With DFT-LDA, we obtain for CoRh₃Ag₂Cu₂ (P1) (remark: doubtful: it includes the strain energy of another functional's geometry) an energy of mixing from Co2AgCu and Rh2AgCu in the Cm structure of -0.859 meV/atom.